Calculated properties

Task: estimate the r2SCAN result for an H atom (neighbours In at 1.80 Å (which has 4 O), In at 2.04 Å (3 O); nearest O at 2.82 and 2.86 Å) at an O vacancy holding one H (charge 0; as H on metal; the missing O was bonded to 4 In; nearest metals In at 2.2 Å, In at 2.3 Å, In at 2.6 Å, In at 2.7 Å and Ga at 3.6 Å) in amorphous InGaZnO4 of low density (5.53 g/cm³) (remark: not checked against measurements; a learned potential made the glass; this form is never the stable one in HSE06).
Answer: isotropic hyperfine coupling a_iso(¹H) 24.9 MHz, ¹H A-tensor principal value (smallest by absolute value) 20.6 MHz, ¹H HFCC (intermediate-magnitude principal component) 21.9 MHz and A_max(¹H) (hyperfine principal value of largest magnitude) 32.3 MHz

Task: estimate the LAK on r2SCAN geometries result for an H atom (neighbours Ga at 1.68 Å (which has 4 O), Zn at 1.93 Å (3 O); nearest O at 2.60 and 2.66 Å) at an O vacancy holding one H (charge 0; as H on metal; the missing O was bonded to 1 Ga and 3 Zn; nearest metals Ga at 2.0 Å, Zn at 2.0 Å, Zn at 2.5 Å, Zn at 2.5 Å and Zn at 2.8 Å) in amorphous gallium zinc oxide with an atomic Ga:Zn ratio of 1:2 (remark: not checked against measurements; a learned potential made the glass; this form is never the stable one in HSE06).
Answer: isotropic hyperfine coupling a_iso(¹H) 45.4 MHz, ¹H A-tensor principal value (smallest by absolute value) 42.2 MHz, ¹H HFCC (intermediate-magnitude principal component) 43.7 MHz and A_max(¹H) (hyperfine principal value of largest magnitude) 50.4 MHz